Computed values

Co3CuGe4 (R3)
functional: r²SCAN
calculated density: 8.81 g/cm³
energy relative to the most stable decomposition products: 171 meV atom⁻¹
cohesive energy: 4.11 eV atom⁻¹
DOS at E<sub>F</sub>: 0.42 per eV per atom

tetragonal Bi<sub>3</sub>Sn<sub>3</sub>W<sub>23</sub> (#99)
functional: r2SCAN+rVV10
calculated density: 15.94 g/cm³
energy relative to the most stable decomposition products: 56 meV atom⁻¹
cohesive energy: 7.23 eV atom⁻¹
DOS at E<sub>F</sub>: 0.40 per eV per atom

tetragonal GeS<sub>2</sub> (#137)
functional: r2SCAN+rVV10
calculated density: 3.32 g/cm³
energy relative to the most stable decomposition products: 24 meV atom⁻¹
cohesive energy: 3.78 eV atom⁻¹
experimental value: GeS2 (orthorhombic, Fdd2): density 2.942 g/cm³ (287 K); GeS2 (phase not stated): cohesive energy 3.63 eV per atom (heats of formation)

Ruddlesden-Popper Sr2TiO4 (I4/mmm)
functional: r²SCAN
calculated density: 5.01 g/cm³
energy relative to the most stable decomposition products: -11 meV atom⁻¹
cohesive energy: 6.15 eV atom⁻¹
experimental value: density 4.7 g/cm³

trigonal O<sub>6</sub>OsRa<sub>2</sub> (#164)
functional: r²SCAN
calculated density: 8.92 g/cm³
energy relative to the most stable decomposition products: -104 meV atom⁻¹
cohesive energy: 5.18 eV atom⁻¹

cubic Ni<sub>6</sub>Tm<sub>3</sub>Zn<sub>2</sub> (#229), NM calculation
functional: r²SCAN
calculated density: 9.85 g/cm³
DOS at E<sub>F</sub>: 0.395 per eV per atom

monoclinic Ni<sub>10</sub>V<sub>3</sub>Zn (#12)
functional: r²SCAN
calculated density: 8.70 g/cm³
cohesive energy: 4.63 eV atom⁻¹
DOS at E<sub>F</sub>: 0.54 per eV per atom

monoclinic In<sub>2</sub>N<sub>7</sub>P<sub>3</sub> (#5)
functional: r²SCAN
calculated density: 4.66 g/cm³
cohesive energy: 4.40 eV atom⁻¹

monoclinic Al<sub>6</sub>MgO<sub>10</sub> (#8)
functional: r²SCAN
calculated density: 3.63 g/cm³
energy relative to the most stable decomposition products: 38 meV atom⁻¹
cohesive energy: 6.29 eV atom⁻¹

rhombohedral Li<sub>2</sub>Mg<sub>2</sub>O<sub>3</sub> (#166)
functional: r²SCAN
calculated density: 3.04 g/cm³
energy relative to the most stable decomposition products: 28 meV atom⁻¹
cohesive energy: 4.68 eV atom⁻¹

orthorhombic AsBiSe (#62)
functional: r2SCAN+rVV10
calculated density: 7.60 g/cm³
energy relative to the most stable decomposition products: 62 meV atom⁻¹
cohesive energy: 2.96 eV atom⁻¹
DOS at E<sub>F</sub>: 0.02 per eV per atom

triclinic FGdLa<sub>3</sub>O<sub>23</sub>W<sub>6</sub> (#1)
functional: r²SCAN
calculated density: 6.86 g/cm³
energy relative to the most stable decomposition products: 58 meV atom⁻¹
cohesive energy: 6.66 eV atom⁻¹

olivine-type InLiO<sub>4</sub>Si
functional: r²SCAN
calculated density: 4.60 g/cm³
energy relative to the most stable decomposition products: -10 meV atom⁻¹
cohesive energy: 5.36 eV atom⁻¹

rhombohedral MgO<sub>6</sub>Sc<sub>2</sub>Sn (#148)
functional: r²SCAN
calculated density: 4.57 g/cm³
energy relative to the most stable decomposition products: 110 meV atom⁻¹
cohesive energy: 5.98 eV atom⁻¹

monoclinic BeN<sub>4</sub>SiSnZn (#7)
functional: r²SCAN
calculated density: 5.42 g/cm³
energy relative to the most stable decomposition products: 30 meV atom⁻¹
cohesive energy: 4.74 eV atom⁻¹

orthorhombic ordered Mg<sub>0.5</sub>Zn<sub>0.5</sub>O (#59)
functional: r2SCAN+rVV10
calculated density: 5.35 g/cm³
energy relative to the most stable decomposition products: 37 meV atom⁻¹
cohesive energy: 4.61 eV atom⁻¹

monoclinic CuFe<sub>3</sub>O<sub>16</sub>P<sub>4</sub> (#6)
functional: r2SCAN+U+rVV10
calculated density: 3.84 g/cm³
energy relative to the most stable decomposition products: 45 meV atom⁻¹

rhombohedral As<sub>2</sub>S<sub>9</sub> (#155)
functional: r2SCAN+rVV10
calculated density: 2.12 g/cm³
energy relative to the most stable decomposition products: 81 meV atom⁻¹
cohesive energy: 3.07 eV atom⁻¹

tetragonal BiLaSe<sub>4</sub> (#129)
functional: r2SCAN+D4
calculated density: 7.32 g/cm³
energy relative to the most stable decomposition products: 95 meV atom⁻¹
DOS at E<sub>F</sub>: 0.15 per eV per atom

hexagonal Mg<sub>14</sub>SnZn (#187)
functional: r²SCAN
calculated density: 2.49 g/cm³
energy relative to the most stable decomposition products: 47 meV atom⁻¹
cohesive energy: 1.81 eV atom⁻¹
DOS at E<sub>F</sub>: 0.38 per eV per atom

Ba16O15(O2) (R-3m), no spin
functional: r²SCAN
calculated density: 5.88 g/cm³
cohesive energy: 5.12 eV atom⁻¹

cubic Cu<sub>3</sub>LiN (#221)
functional: r²SCAN
calculated density: 6.12 g/cm³
energy relative to the most stable decomposition products: 289 meV atom⁻¹
cohesive energy: 3.48 eV atom⁻¹
DOS at E<sub>F</sub>: 0.28 per eV per atom

LiRh2O4 (Fd-3m)
functional: r²SCAN
calculated density: 6.03 g/cm³
energy relative to the most stable decomposition products: 11 meV atom⁻¹
cohesive energy: 4.63 eV atom⁻¹
DOS at E<sub>F</sub>: 0.55 per eV per atom

tetragonal BaGaLiMgN<sub>4</sub>Si (#82)
functional: r²SCAN
calculated density: 4.73 g/cm³
energy relative to the most stable decomposition products: 30 meV atom⁻¹
cohesive energy: 4.55 eV atom⁻¹